Calculated properties

B1 MgO, substitutional Au on the Mg site, charge +2, spin 1/2, about D4h symmetry, nucleus: Mg with 6 O at 2.05 to 2.18 Å, 3.04 Å from the atom with the most spin, mean of 8 alike by HSE06 (remark: the isotropic part lacks core polarization) => A_iso(²⁵Mg) 0.73 MHz, anisotropic ²⁵Mg hyperfine coupling constant b (A∥ = a + 2b) -0.10 MHz
wurtzite AlN, Sc-Mg pair (Sc_Al–Mg_Al), charge 0, spin 1/2, about Cs symmetry, nucleus: Mg with 4 N at 1.99 to 2.21 Å, part of the defect, 2.21 Å from the atom with the most spin by HSE06 (remark: the isotropic part lacks core polarization) => A_iso(²⁵Mg) 9.32 MHz, anisotropic ²⁵Mg hyperfine coupling constant b (A∥ = a + 2b) -1.78 MHz
ZrHfO4 in Pc, Ta-Mg pair (Ta_Hf–Mg_Hf), polar orthorhombic phase, Hf and Zr in alternate (001) planes, charge 0, spin 1/2, about C1 symmetry, nucleus: Mg with 6 O at 2.08 to 2.29 Å, part of the defect, 2.1 Å from the atom with the most spin by r2SCAN on HSE06 geometries (remark: the isotropic part lacks core polarization) => A_iso(²⁵Mg) 2.68 MHz, anisotropic ²⁵Mg hyperfine coupling constant b (A∥ = a + 2b) -0.20 MHz
alpha-quartz GeO2, substitutional Mg on the Ge site, charge -1, spin 1/2, about C2 symmetry, nucleus: Mg with 4 O at 1.87 to 1.97 Å, part of the defect, 1.96 Å from the atom with the most spin by r2SCAN on HSE06 geometries (remark: the isotropic part lacks core polarization) => A_iso(²⁵Mg) 4.05 MHz, anisotropic ²⁵Mg hyperfine coupling constant b (A∥ = a + 2b) 0.10 MHz
monoclinic ZrO2 in P21/c, Mg on Zr's site next to interstitial H, charge 0, spin 1/2, about C1 symmetry, nucleus: Mg with 6 O at 2.05 to 2.35 Å and 1 H at 2.12 Å, part of the defect, 2.56 Å from the atom with the most spin by r2SCAN on HSE06 geometries (remark: this charge is never the stable one; the isotropic part lacks core polarization) => A_iso(²⁵Mg) 1.79 MHz, anisotropic ²⁵Mg hyperfine coupling constant b (A∥ = a + 2b) -0.21 MHz
beta-Ga2O3, Mg-Fe pair (Mg_Ga–Fe_Ga), charge 0, spin 2, on the Ga site with 6 O at a mean 2.00 Å and the Ga site with 6 O at a mean 2.00 Å, about C1 symmetry, nucleus: Mg with 6 O at 1.99 to 2.16 Å, part of the defect, 3.05 Å from the atom with the most spin by DD-PBE0 on HSE06 geometries (remark: the isotropic part lacks core polarization) => A_iso(²⁵Mg) -0.58 MHz, anisotropic ²⁵Mg hyperfine coupling constant b (A∥ = a + 2b) -0.20 MHz
Si-I, interstitial Mg, charge +1, spin 1/2, about Td symmetry, nucleus: Mg with 10 Si at 2.50 to 2.78 Å, part of the defect and with the most spin by r2SCAN on HSE06 geometries (remark: probably depends on the cell's size; sensitive to the k-mesh; the isotropic part lacks core polarization) => A_iso(²⁵Mg) -84.5 MHz, anisotropic ²⁵Mg hyperfine coupling constant b (A∥ = a + 2b) 0.00 MHz
4H-SiC, Sc-Mg pair (Sc_Si–Mg_Si), 4H polytype, charge +1, spin 2, on the hexagonal site of Si and the quasi-cubic site of Si, about Cs symmetry, nucleus: Mg with 4 C at 2.09 to 2.15 Å, part of the defect, 5.08 Å from the atom with the most spin by DD-PBE0 on HSE06 geometries (remark: the ground state is unsure; the isotropic part lacks core polarization) => A_iso(²⁵Mg) 5.80 MHz, anisotropic ²⁵Mg hyperfine coupling constant b (A∥ = a + 2b) 0.26 MHz